{"formula": "CuBiOTe", "sg": "P4/nmm, no. 129", "case": "-1.5% uniaxial deformation along [100]", "xc": "r²SCAN", "density of states within about 0.2 eV of the Fermi energy [states/eV per atom]": 0.054, "strain energy [meV atom⁻¹]": 1.465, "applied uniaxial stress (σ > 0 for tension) [GPa]": -1.633}
{"formula": "TlInS", "sg": "Cmcm, no. 63", "case": "constrained to the KInS lattice", "xc": "PBEsol", "remark": "without LO-TO splitting", "top zone-centre optical mode [cm-1]": 221}
{"formula": "SrZnGaN", "sg": "P4/nmm, no. 129", "xc": "PET-MAD-S 1.6 (machine-learned potential)", "volume [Å^3/atom]": 18.1}
{"formula": "Ga2AlBSb4", "sg": "P3m1, no. 156", "case": "ε_biax = +2% in the (0001) plane", "xc": "MACE-MPA-0 (machine-learned potential)", "remark": "without LO-TO splitting", "top zone-centre optical mode [cm-1]": 444}
{"formula": "BeAuVO4", "sg": "I-4, no. 82", "xc": "PBEsol", "volume [Å^3/atom]": 12.7}
{"formula": "WHf2O6", "sg": "C2, no. 5", "xc": "PBEsol", "mean Hf–neighbor distance (4 nearest neighbors) [Å]": 1.942}
{"formula": "BeCdZn2O4", "sg": "R3m, no. 160", "xc": "MGGAC", "computed band gap [eV]": 0.96}
{"formula": "SrCaAl", "sg": "P4/nmm", "xc": "PET-MAD-S 1.6 (machine-learned potential)", "softest optical mode frequency at q = 0 (negative if unstable) [cm-1]": 78.77}